Simulation summary

r2SCAN+rVV10 run on wurtzite HgTe finished: magnetization M = 0.00 μB per atom
r2SCAN run on Cs₂PbCdSe₄ [C2] finished: formation energy per atom = -0.89 eV/atom
r2SCAN+rVV10 run on PtSb₂S₄ [C2/m] finished: volume per atom = 25.1 Å^3/atom
r2SCAN+U run on Co₈(AsPO₇)(P₂O₇)₃ [P1] finished: crystal density = 4.07 g/cm3, formation energy ΔE_cp relative to the most competing phases = 6 meV per atom
r2SCAN+rVV10 run on MnSi₂Bi [P2/m] finished: volume per atom = 17.2 Å^3/atom
r2SCAN+rVV10 run on LiIn4GeBi3 [P-43m] finished: magnetization M = 0.00 μB per atom
r2SCAN run on Co₅Al₄Si [P4/mmm], (110)-oriented surface finished: surface energy = 2.13 J/m^2
r2SCAN run on TcAu₂Tl₅ [P2₁/m] finished: computed energy gap = 0.00 eV
r2SCAN run on ZrFeAl₄ [P4/nmm] finished: magnetization M = 0.00 μB per atom
r2SCAN run on Cr₂C [P3̄m1] finished: maximum on-site magnetic moment = 1.29 Bohr magnetons, magnetization = 0.00 T, absolute spin polarisation at the Fermi level = 0.00 %, energy of the lowest non-ferromagnetic order relative to the ferromagnetic state = -56.4 meV per magnetic atom
PBEsol+DMFT at 600 K with a fixed double counting run on Co5Al4 [I4/mmm], double counting: fixed, bands: pbesol, kelvin: 600 finished: share of the density of states projected onto magnetic ions at the poorer gap edge in dynamical mean-field theory (0 if there is no gap or a wide band sets it) = 0.00 %
r2SCAN+rVV10 run on V₃AlBi [Pm] finished: formation energy per atom = -0.14 eV/atom
r2SCAN run on Ni₃Pd₁₁Sb₂ [C2/m], (102̄)-oriented surface finished: surface energy = 1.49 J/m^2
r2SCAN run on Ni4PdPt [Pmm2] finished: crystal density = 12.14 g/cm3, formation energy ΔE_cp relative to the most competing phases = 25 meV per atom, E_coh = 4.77 eV/atom, density of states at the Fermi energy = 1.24 per eV per atom
G0W0 with spin-orbit coupling run on Be₃Te₈SeO₁₆F₁₂ [Pm] finished: computed energy gap = 6.04 eV
r2SCAN run on Ti9Mo3Al4 [Pmm2] finished: magnetization M = 0.00 μB per atom
r2SCAN run on Mg₃Ni₂Fe₇O₁₅F [R3m] finished: crystal density = 4.67 g/cm3, formation energy ΔE_cp relative to the most competing phases = 94 meV per atom, E_coh = 5.13 eV/atom
r2SCAN+rVV10 run on SnGeSiS6 [P-1] finished: formation energy per atom = -0.49 eV/atom
r2SCAN run on SrTi2H6 [Pnma] finished: magnetization M = 0.00 μB per atom
r2SCAN+U run on ZnFeMoO4 [Imma] finished: maximum on-site magnetic moment = 3.99 Bohr magnetons, magnetization = 0.00 T, energy of the lowest non-ferromagnetic order relative to the ferromagnetic state = -137 meV per magnetic atom
r2SCAN run on TiTa2AgZnSn2Ge [P4] finished: volume per atom = 18.4 Å^3/atom
PBEsol+DMFT at 600 K with no U on the anions, paramagnetic run on Na4RuO4 [I4/m], double counting: following, bands: pbesol, kelvin: 600 finished: PM-state E_gap (DMFT) = 0.0 eV, largest long-lived local moment along one axis in paramagnetic DMFT = 1.43 Bohr magnetons, largest DMFT instantaneous local moment m_inst along the spin quantisation axis = 2.02 Bohr magnetons
r2SCAN run on pyrite-type NiS₂ [Pa3̄] finished: crystal density = 4.42 g/cm3, formation energy ΔE_cp relative to the most competing phases = -52 meV per atom, E_coh = 3.95 eV/atom; vs experimental value: density 4.45 g/cm³ (vaesite, pyrite type, X-ray density from cell)
r2SCAN+rVV10 run on MoCr₂Mn₂ [I4/mmm], (100)-oriented surface finished: work function φ = 3.94 eV